rhombohedral Na₃In₃CrO₈ (R3̄m, No. 166) | r2SCAN+U | average net Bader charge per Na atom: 0.87 e | average net Bader charge per In atom: 1.90 e | average net Bader charge per Cr atom: 2.07 e | average net Bader charge per O atom: -1.30 e
RhPt (P4/mmm) | r²SCAN | average net Bader charge per Rh atom: 0.19 e | average net Bader charge per Pt atom: -0.19 e
orthorhombic CsTbHgSe₃ (Cmcm, No. 63) | r2SCAN+rVV10 | average net Bader charge per Cs atom: 0.81 e | average net Bader charge per Tb atom: 1.90 e | average net Bader charge per Hg atom: 0.23 e | average net Bader charge per Se atom: -0.98 e
LaPd5InP2 (P4/mmm) | r²SCAN | average net Bader charge per La atom: 1.66 e | average net Bader charge per Pd atom: -0.30 e | average net Bader charge per In atom: 0.76 e | average net Bader charge per P atom: -0.46 e
triclinic BiMnVO₅ (P1̄, No. 2) | r2SCAN+U | average net Bader charge per Bi atom: 1.98 e | average net Bader charge per Mn atom: 1.60 e | average net Bader charge per V atom: 2.25 e | average net Bader charge per O atom: -1.17 e
cubic ZnCr₂Te₄ (Fd3̄m, No. 227) | r2SCAN+rVV10 | average net Bader charge per Zn atom: 0.59 e | average net Bader charge per Cr atom: 1.04 e | average net Bader charge per Te atom: -0.67 e
monoclinic CuCrHfS₄ (Cm, No. 8) | r²SCAN | average net Bader charge per Cu atom: 0.59 e | average net Bader charge per Cr atom: 1.38 e | average net Bader charge per Hf atom: 2.24 e | average net Bader charge per S atom: -1.05 e
tetragonal Sc₂ZrCuO (P4/mmm, No. 123) | r²SCAN | average net Bader charge per Sc atom: 1.36 e | average net Bader charge per Zr atom: 1.06 e | average net Bader charge per Cu atom: -2.18 e | average net Bader charge per O atom: -1.60 e